Simulation summary

Be2Sn2P3As in C2, +1.2% biaxial strain in the (001) plane; DFT (PBEsol) (remark: doubtful); mean electronic dielectric constant ε_∞ 11.94; mean long-wavelength refractive index 3.455
Zr₂N₂Te in P6₃/mmc, +2% biaxial (0001) strain at constant perpendicular cell length; DFT (PBEsol); lowest ω_opt(Γ) (< 0 if imaginary) 65.20 cm-1
ordered LiBa₀.₅Ca₀.₅P in P-3m1; r2SCAN meta-GGA (remark: without LO-TO splitting); highest-frequency Γ mode without LO–TO splitting 409 cm-1
VSeBr in P21/m; DFT-LDA; maximum spin magnetic moment on a single atom 2.294 μ_B
RhMo₂S₂Se₄ in P3m1; HSE06 hybrid DFT (remark: doubtful: it includes the strain energy of another functional's geometry); E_f -0.51 eV per atom
Ca3BAsO3 in P63/mmc; MACE-MPA-0+D3(BJ) (machine-learned potential); elastic constant C44 33.30 GPa; Poisson's ratio (Voigt–Reuss–Hill average) 0.228; polycrystalline longitudinal sound velocity 6.398 km s⁻¹; polycrystalline shear wave velocity 3.799 km s⁻¹; θ_D from elastic constants 494.7 K
anatase TiO2 in I41/amd, +1.5% shear strain between [001] and [100]; DD-r²SCANH; computed E_g^dir 4.293 eV; vs measured: unstrained TiO2 (anatase, I41/amd): smallest direct gap = 3.5 eV
GaIr₂Hf in I4/mmm; r2SCAN meta-GGA; N(E) within ~0.2 eV of E_F 0.206 states/eV per atom; average Fermi velocity 9.364 10⁵ m/s
SbFeO₃ in Pm; TM (remark: not the ground state; doubtful); orientationally averaged effective hole mass (harmonic average) 1.474 m₀
NaS in P-1, on the lattice of NaSe; r²SCAN0; computed E_g^dir 3.710 eV
PtSnTe3S in P3m1; HSE06+D3(BJ); E_f -0.39 eV per atom
La₂C₂N₄ClF in Pm; PET-MAD-S 1.6 (machine-learned potential); atomic volume 15.3 Å³/atom
CuAsS in P-3m1, ε_biax = -0.8% in the (10-10) plane; MACE-MPA-0 (machine-learned potential) (remark: without LO-TO splitting); highest-frequency Γ mode without LO–TO splitting 307 cm-1
BaMg2As2 in Fddd; PET-OMAD-S (machine-learned potential); bulk modulus B 44 GPa
Ga₂TiMg in P4/mmm, +0.8% [001] uniaxial strain; HSE06 hybrid DFT (remark: without LO-TO splitting); highest-frequency Γ mode without LO–TO splitting 328 cm-1
BaAgGaSn2 in I4mm; optB86b-vdW; E_f -0.49 eV per atom
smithsonite (ZnCO₃) in R-3c; r2SCAN meta-GGA; a-axis length 4.650 angstrom; c-axis length 14.96 angstrom; ρ_calc 4.459 g/cm^3; mean NN distance 1.449 angstrom; minimum first-shell distance around C 1.285 angstrom; longest C bond length in the first coordination shell 1.285 angstrom; vs measured: a = 4.66, c = 14.99 Å (smithsonite), density = 4.434 g/cm³ (hexagonal)
ScCrCu₂O₄ in C2/m; DFT (PBEsol); magnetic moment per atom 0.00 μ_B/atom
CuBS2 in I-42d, +1% uniaxial strain along [110]; DFT (PBEsol); elastic strain energy 0.807 meV atom⁻¹; applied uniaxial stress (σ > 0 for tension) 1.865 GPa
SnAg₂Sb in R-3m; WC (remark: doubtful: it includes the strain energy of another functional's geometry); E_f 0.13 eV per atom
InZr₈ in I4/mmm; HSE06 hybrid DFT; N(E) within ~0.2 eV of E_F 0.813 states/eV per atom
CuF₃ in C2/m, ε_biax = -1.6% in the (001) plane; LDA+U; maximum spin magnetic moment on a single atom 1.082 μ_B
zinc-blende Si₀.₅Ge₀.₅ in F-43m, +0.75% [110] uniaxial strain; DD-r²SCANH; computed E_g^dir 2.399 eV
Ga₂CuLa in R-3m; r2SCAN meta-GGA; computed VBM–CBM gap 0.00 eV
LaCl₂I in R-3m; PET-OMAD-S+D3(BJ) (machine-learned potential); E_f -1.88 eV per atom
In3BP4 in R3m; DFT (PBEsol); N(E) within ~0.2 eV of E_F 0.035 states/eV per atom
Hf2Si2TeSe in P4mm; r2SCAN meta-GGA; atomic volume 20.8 Å³/atom
Li2Nb2Se3S in P3m1, -3% uniaxial strain along [11-20]; DFT (PBEsol); atomic volume 16.8 Å³/atom
AlGa₂ScO₆ in C2/m; HSE06 hybrid DFT; computed VBM–CBM gap 3.59 eV
Ga₂AlGe in P4/mmm; PET-OMAD-S (machine-learned potential); atomic volume 17.5 Å³/atom
pyrite PdSe₂, pressure: 16 GPa; DFT (PBEsol); bulk modulus B 178 GPa
CaHOF in R3m, +1.6% biaxial (0001) strain at constant perpendicular cell length; WC; elastic strain energy 2.835 meV atom⁻¹; mean in-plane stress (negative in compression) 2.152 GPa